Crystal, Space group, Case, Functional, Remark, Result
ZrTaSi (1 0 0), "P4/nmm, tetragonal", slab thickness = 5.7 Å, vdW-DF3-opt2, -, DOS within ~0.2 eV of EF 1.173 states/eV per atom
Nb2MoZn, P4/mmm, "(110) surface, 4.6 Å film", optB86b-vdW, -, calculated energy gap 0.0 eV
Mg6In2Ga (10-10), "P-62m, hexagonal", slab thickness = 13.9 Å, DFT-PBEsol, "doubtful: the k-mesh, or the interpolation on it, may be too coarse", DOS within ~0.2 eV of EF 0.338 states/eV per atom
Pt4NiCu11, "Fmmm, orthorhombic", "Cu-site Au (site 5 of 5), 1 of 22 replaced", DFT-HSE06, -, DOS within ~0.4 eV of EF 0.345 states/eV per atom